First-principles data

gaseous InMeBr2, name: dibromo(methyl)indium by ωB97M-V without VV10//ωB97X-D3(BJ) (remark: not checked against measurements) → mean static electronic polarizability 14.0 Å³